crystal, space group, case, functional, result
GaBCO, -, "sheet, on the lattice of AlBCO", GGA-PBEsol, calculated energy band gap 1.32 eV
cubic perovskite strontium titanium trioxide, -, "+2% [110] uniaxial strain, lateral dimensions fixed", GGA-PBEsol, strain energy per atom 4.491 meV per atom; applied uniaxial stress (σ > 0 for tension) 6.407 GPa
Ba2NbSnO6, "P4/mmm, tetragonal", -1.5% isotropic strain within the (001) plane, MACE-MPA-0 (machine-learned potential), strain energy per atom 5.503 meV per atom; mean in-plane stress (negative in compression) -4.117 GPa
MgSiSb2, Pna21, -, HSE06@PBE, calculated direct band gap 1.466 eV
Ge3Si5, "Pm, monoclinic", uniaxially strained by -1.6% along [100], GFN1-xTB (tight binding), V/N 22.6 Å^3/atom
SnPtSe4, -, sheet, GGA-PBEsol, electron affinity (EA) 4.66 eV
Nb, Fm-3m, -, WC, electronic DOS in a window of about ±0.2 eV centered on the Fermi energy 1.557 states/eV per atom; average Fermi velocity 4.861 10⁵ m/s
HfTaTi2Si4, "Pmmm, orthorhombic", -, GGA-PBEsol, unit-cell edge length a 3.621 Å; length of lattice vector b 4.436 Å; cell parameter along the c axis 7.578 Å; mass density 7.743 g cm⁻³; ⟨d_NN⟩ 2.607 Å